Calculated properties

hybrid DFT (HSE06) predicts that Cs<sub>2</sub>In<sub>2</sub>Te<sub>6</sub>O<sub>16</sub> (space group P-1) has a calculated minimum vertical gap between the valence and conduction bands of 4.49 eV, a calculated E<sub>g</sub>^SOC of 4.40 eV, a crystal density of 5.12 g cm⁻³ and a ΔE vs. competing phases of -15 meV/atom. hybrid DFT (HSE06) gives RbScSe2 (space group R-3m) a calculated minimum vertical gap between the valence and conduction bands of 3.12 eV. hybrid DFT (HSE06) gives Cd<sub>2</sub>B<sub>5</sub>O<sub>9</sub>At·H<sub>2</sub>O (space group P1) a calculated minimum vertical gap between the valence and conduction bands of 3.53 eV. hybrid DFT (HSE06) predicts that NbLiF<sub>6</sub> (space group Fm-3m) has a calculated minimum vertical gap between the valence and conduction bands of 7.43 eV. hybrid DFT (HSE06) predicts that CrSI (space group P4<sub>2</sub>/mmc) has a calculated minimum vertical gap between the valence and conduction bands of 0.92 eV. hybrid DFT (HSE06) predicts that ZrIBr (space group C2/m) has a calculated minimum vertical gap between the valence and conduction bands of 0.96 eV. DFT (PBEsol) gives BiRhSe (space group P213) a calculated minimum vertical gap between the valence and conduction bands of 0.65 eV. hybrid DFT (HSE06) predicts that IrSrH<sub>7</sub> (space group P2<sub>1</sub>2<sub>1</sub>2) has a calculated minimum vertical gap between the valence and conduction bands of 4.16 eV.